r2SCAN with half a core hole run on amorphous phase of In-Ga-Zn-O with 2:1:3 cation stoichiometry, O atom (neighbours Ga at 1.91 Å (which has 4 O), Zn at 2.00 Å (4 O), Zn at 2.11 Å (4 O), In at 2.17 Å (4 O)), defect-free, melt-quenched sample 3, broadened by 1 eV, energy scale aligned to the experimental peak of ZnO (remark: not checked against measurements; a learned potential made the glass) finished: absolute height of the 1st of 4 peaks in the oxygen K-edge absorption spectrum = 1.06 Mb, absolute height of the 2nd of 4 peaks in the oxygen K-edge absorption spectrum = 1.34 Mb, peak absorption cross section σ_peak at the oxygen K edge (3rd peak out of 4) = 0.87 Mb, σ_abs at the 4th of 4 O K-edge maxima = 0.46 Mb
r2SCAN with half a core hole run on a-InGaZnO4 at a low density of 4.75 g/cm³, O atom (neighbours Ga at 1.85 Å (which has 5 O), Ga at 1.90 Å (5 O), Ga at 1.91 Å (5 O)), defect-free, melt-quenched sample 5, broadened by 1 eV, energy scale aligned to the experimental peak of ZnO (remark: not checked against measurements; a learned potential made the glass) finished: absolute height of the 1st of 3 peaks in the oxygen K-edge absorption spectrum = 1.10 Mb, absolute height of the 2nd of 3 peaks in the oxygen K-edge absorption spectrum = 0.80 Mb, peak absorption cross section σ_peak at the oxygen K edge (3rd peak out of 3) = 0.58 Mb
r2SCAN with a full core hole run on amorphous oxide of Ga and Zn in the atomic ratio 5:1, O atom (neighbours Ga at 1.82 Å (which has 4 O), Ga at 1.87 Å (4 O), Ga at 2.06 Å (5 O)), defect-free, melt-quenched sample 3, broadened by 1 eV, energy scale aligned to the experimental peak of ZnO (remark: not checked against measurements; a learned potential made the glass) finished: absolute height of the 1st of 2 peaks in the oxygen K-edge absorption spectrum = 1.16 Mb, absolute height of the 2nd of 2 peaks in the oxygen K-edge absorption spectrum = 1.05 Mb
r2SCAN with half a core hole run on amorphous oxide of In and Zn in the atomic ratio 5:1, O atom (neighbours In at 2.08 Å (which has 6 O), In at 2.09 Å (5 O), Zn at 2.15 Å (5 O), Zn at 2.36 Å (5 O)), defect-free, melt-quenched sample 3, broadened by 1 eV, energy scale aligned to the experimental peak of ZnO (remark: not checked against measurements; a learned potential made the glass) finished: absolute height of the 1st of 2 peaks in the oxygen K-edge absorption spectrum = 0.96 Mb, absolute height of the 2nd of 2 peaks in the oxygen K-edge absorption spectrum = 0.48 Mb
r2SCAN with half a core hole run on amorphous phase of In-Ga-Zn-O with 3:1:1 cation stoichiometry, O atom (neighbours Ga at 1.81 Å (which has 4 O), Zn at 1.99 Å (4 O), In at 2.17 Å (5 O); 2.47 Å from the defect) at an O vacancy (charge +2; the missing O was bonded to 2 In, 1 Ga and 1 Zn; nearest metals Zn at 2.3 Å, In at 2.5 Å, In at 2.7 Å, Ga at 2.9 Å and In at 3.1 Å), broadening width 1 eV, energies corrected to reproduce the experimental peak in ZnO (remark: not checked against measurements; a learned potential made the glass) finished: absolute height of the 1st of 4 peaks in the oxygen K-edge absorption spectrum = 1.08 Mb, absolute height of the 2nd of 4 peaks in the oxygen K-edge absorption spectrum = 0.76 Mb, peak absorption cross section σ_peak at the oxygen K edge (3rd peak out of 4) = 1.04 Mb, σ_abs at the 4th of 4 O K-edge maxima = 0.50 Mb
r2SCAN with a full core hole run on amorphous In-Ga-Zn oxide (In:Ga:Zn = 2:3:1), O atom (neighbours Ga at 1.84 Å (which has 4 O), Zn at 2.02 Å (4 O), In at 2.04 Å (5 O)), defect-free, quenched sample 1, 1 eV broadening, energy scale calibrated to ZnO's measured peak (remark: not checked against measurements; a learned potential made the glass) finished: absolute height of the 1st of 3 peaks in the oxygen K-edge absorption spectrum = 0.99 Mb, absolute height of the 2nd of 3 peaks in the oxygen K-edge absorption spectrum = 0.60 Mb, peak absorption cross section σ_peak at the oxygen K edge (3rd peak out of 3) = 0.56 Mb
r2SCAN with a full core hole run on amorphous In-Ga oxide (In:Ga = 2:1), O atom (neighbours Ga at 1.91 Å (which has 5 O), In at 2.06 Å (6 O), In at 2.14 Å (6 O)), defect-free, quenched sample 7, 1 eV broadening, energy scale calibrated to ZnO's measured peak (remark: not checked against measurements; a learned potential made the glass) finished: absolute height of the 1st of 4 peaks in the oxygen K-edge absorption spectrum = 1.06 Mb, absolute height of the 2nd of 4 peaks in the oxygen K-edge absorption spectrum = 0.76 Mb, peak absorption cross section σ_peak at the oxygen K edge (3rd peak out of 4) = 0.70 Mb, σ_abs at the 4th of 4 O K-edge maxima = 0.70 Mb